With r2SCAN, we obtain for an In atom (bonded to 5 O; 2.70 Å from the defect) at interstitial H (charge -1; as a hydroxyl; nearest metals In at 2.7 Å, In at 2.7 Å, In at 2.7 Å, In at 2.8 Å and In at 2.9 Å) in a-InGaO (In:Ga = 3:1) (remark: such values missed their lab check, which had only other elements; a learned potential made the glass; it may ionize in a larger cell; metals trap two of the electrons, and in HSE06 such forms are almost never as stable as charge +1) a quadrupole coupling C_Q of ¹¹⁵In of -334 MHz and a field-gradient asymmetry η of 0.84.
Calculations on gamma-Cu$_{5}$Zn$_{8}$ with rev-vdW-DF2 (remark: not checked against measurements) yield a harmonic enthalpy of formation at 298 K of -0.105 eV/atom.